Calculated properties

Calculations on YTaAs (I4/mmm) (under biaxial strain of +0.75% in the (001) plane) with PET-OMAD-S (machine-learned potential) yield a frequency of the lowest Γ-point optical mode (negative values denote imaginary frequencies) of 108.2 cm⁻¹.